With DFT (PBEsol), we obtain for the band of the Si-Cl stretch of Cl bonded to Si (one mode per cell) at the reacting site after the step SiH2Cl2(g) → SiH2Cl* + Cl* (at neighbouring atoms of two dimers in one row (bare Ge and bare Ge)) on Si(001)-(2×1) surface terminated with hydrogen except at the reaction site (simulation cell of 2.4 nm²) (remark: the product may have lower forms) a vibrational frequency in the harmonic approximation of 539 cm^-1.

With r2SCAN+rVV10, we obtain for the band of the symmetric C-H stretch of CH2 bonded to C and Si (one mode per cell) at the reacting site after the step O-H* + Si(nPr)Cl3 → O-Si(nPr)Cl2* + HCl on Q³ α-cristobalite SiO2(101) surface (4.9 SiOH nm⁻²) (simulation cell of 1.6 nm²) (remark: such values missed their lab check in r2SCAN+rVV10; the product may have lower forms) a vibrational frequency in the harmonic approximation of 2997 cm^-1, an anharmonic vibrational frequency in the Morse approximation of 2867 cm^-1 and a harmonic frequency of the deuterated isotopologue (D replacing H) of 2179 cm^-1.